Ta3Cu5 (space group #123), (001) biaxial strain, ε = +2.4% / PBEsol / calculated band gap 0.00 eV
Sb4S3Se2Te (space group #156), uniaxial [1-100] strain of -1.5% / r²SCAN / calculated band gap 0.50 eV
PdRh3Ni4As2P2 (space group Fmm2) / HSE06 / calculated band gap 0.00 eV
TaMoTe4 (space group Amm2) / BEEF-vdW / calculated band gap 0.00 eV
CoPd4In3 (space group #10), (001) biaxial strain, ε = +1.6% / HSE06 / calculated band gap 0.00 eV
BaFeRhO6 (space group P312), at 4.5 GPa / HSE06 (remark: doubtful) / calculated band gap 1.62 eV
C9H10N2 (space group P21) / HISS / calculated band gap 5.40 eV
Au2Bi3 (space group P63/mmc) / AM05 / calculated band gap 0.00 eV
CdZnSiO4 (space group #10) / HSE06 / calculated band gap 3.16 eV
Cu7Si2 (space group #164), 12 GPa / HSE06 / calculated band gap 0.00 eV
La6IrO12 (space group R-3) / B1WC / calculated band gap 1.33 eV
La2Pd4Pt2Ga (space group #12) / vdW-DF3-opt2 / calculated band gap 0.00 eV
HfTiPt9In (space group #139), 8 GPa / r²SCAN / calculated band gap 0.00 eV
LaInGa (space group #194), constrained to the LaHgGa lattice / HSE06 / calculated band gap 0.00 eV
Hg3CdS2Se2 (space group #35), constrained to the Hg3ZnS2Se2 lattice / B1WC (remark: doubtful: the gap is so narrow that the bands may be crossed or inverted) / calculated band gap 0.14 eV
HfNbMo2S8 (space group #187) / r2SCAN+D3(BJ) / calculated band gap 0.00 eV